Calculated properties

amorphous HfF4, ligand transfer F* + TiCl4 → Cl* + TiFCl3, which hands Cl to a top Hf atom (originally bonded to 6 F), 1.39 nm² cell / r2SCAN+rVV10 (remark: one site of one small amorphous model) / Cl-Hf distance of the newly formed bond in the product 2.32 Å